DFT results

hexagonal NaPt₃B [P6/mmm], neutral B monovacancy, 30-atom cell; r²SCAN+D3(BJ)-ATM; near-Fermi-level density of states (DOS, window half-width ≈ 0.4 eV): 0.329 states/eV per atom
rhombohedral ZrSn₃Te₈ [R3̄m], As on the Te site (next to 3 Sn), 12.5% As; PBE; near-Fermi-level density of states (DOS, window half-width ≈ 0.4 eV): 0.649 states/eV per atom
trigonal TiAsCl [P3m1], neutral Ti monovacancy, under +1% of biaxial strain in the (0001) plane, 27-atom cell, from the pure elements; PBE+D3(BJ); formation energy: 2.92 eV
rutile GeO2 [P42/mnm], (001) surface, 7.3 Å film; LDA (remark: doubtful: it includes the strain energy of another functional's geometry); γ_surf: 2.66 J m-2
monoclinic SnGeBi₄Te₈ [Cm]; r²SCAN+D3(BJ); V/N: 33.5 Å^3/atom
monoclinic ZnSnPAs(0 1 0) [Cc], 4.1 Å film; PBE; γ_surf: 0.49 J m-2
monoclinic RuNiGeSi(0 0 1) [P2₁/m], 19.4 Å film; PBE; WF: 4.51 eV
B2 W₀.₅Mo₀.₅(1 1 0) [Pm3̄m], 13.3 Å film; r2SCAN; γ_surf: 3.24 J m-2